Within PET-OMat-S (machine-learned potential), rhombohedral niobium tungsten oxide (NbW3O8) (space group R3m) (remark: doubtful: it includes the strain energy of another functional's geometry) is found to have a NbO2–WO2 mixing energy (R3m endmembers as reference) of -37.56 meV atom⁻¹.
monoclinic niobium tungsten oxide (NbWO4) (space group Pm) was studied in r2SCAN+D3(BJ) (remark: doubtful: the cell and its end members may not have kept one structure), where its NbO2–WO2 mixing energy (R3m endmembers as reference) equals -1.296 meV atom⁻¹.